Calculated properties

cadmium dichloride in R-3m, free-standing 2D crystal, number of layers: 1 / LDA / E_vac − E_CBM 3.71 eV
double perovskite ZrLa2MgO6(010) slab, 5.8 Å slab / r²SCAN+D3(BJ) / E_vac − E_CBM 1.69 eV
SrZnO2 in Pna21, (010) surface, 10.8 Å film / optPBE-vdW / E_vac − E_CBM 2.33 eV
plutonium(III) iodide in Cmcm, free-standing 2D crystal, 2L / LDA+U / E_vac − E_CBM 5.15 eV
BiBaLi(100) slab in P4/nmm, 7.5 Å slab / r2SCAN / E_vac − E_CBM 2.08 eV
IrNaS2(10-10) slab in P-3m1, 6.3 Å slab / PBEsol / E_vac − E_CBM 4.81 eV
Cu2CoBr4 in I-42m, (101) surface, 9.9 Å film / r2SCAN / E_vac − E_CBM 4.57 eV
molybdenum(IV) telluride, Al_Mo center in a sheet, 1 of 12 replaced / N12-SX (remark: doubtful) / E_vac − E_CBM 4.36 eV
Al2GaIn2As5(010) slab in Imm2, 6.2 Å slab / r2SCAN / E_vac − E_CBM 4.76 eV
SrBaLi2Sb2(11-20) slab in P-3m1, 9.7 Å slab / LDA / E_vac − E_CBM 2.65 eV
GeSiC(110) slab in I41md, 7.1 Å slab / r²SCAN+SOC / E_vac − E_CBM 4.79 eV
CuAsO4(110) slab in I41md, 9.0 Å slab / optB88-vdW / E_vac − E_CBM 7.69 eV
VCa2O4, thin film exposing the (010) face, ≈14-Å-thick layer with the outermost Ca substituted by Sr, indices in the ordered crystal's lattice basis / HSE12s / E_vac − E_CBM 0.91 eV
AlB2N3 in P63/mcm, free-standing 2D crystal, 3L / LDA / E_vac − E_CBM 2.41 eV
KGeTe3(001) slab in P-1, 6.5 Å slab / r²SCAN+rVV10 / E_vac − E_CBM 3.47 eV
RaCd2P2 in I4/mmm, (101) surface, 12.2 Å film / HSE06 / E_vac − E_CBM 3.58 eV
Cd2MgS3, thin film exposing the (10-10) face, ≈10-Å-thick layer, film plane {211} in the underlying cubic frame / HSE06 / E_vac − E_CBM 4.15 eV
Sn2Pb3SeTe4(100) slab in Imm2, 8.9 Å slab / PBEsol / E_vac − E_CBM 3.96 eV
BiSF, O_S center in a sheet, with 14.3% oxygen / MS0 (remark: doubtful) / E_vac − E_CBM 5.03 eV
Bi2O2BrI, neutral Bi_I center in a sheet, periodic cell with 24 atoms / r2SCAN (remark: doubtful) / E_vac − E_CBM 5.43 eV
Mg2SeI2, neutral Se vacancy in a sheet, 35-atom cell / HSE06 / E_vac − E_CBM 3.15 eV
BaIrAlO6 in P312, (11-20) surface, 7.6 Å film / HSE06 / E_vac − E_CBM 5.79 eV
CuAsO2, neutral V_O center in a sheet, periodic cell with 32 atoms / HISS (remark: doubtful) / E_vac − E_CBM 2.02 eV
CsH2N(110) slab in P21/m, 9.6 Å slab / SCAN / E_vac − E_CBM 0.73 eV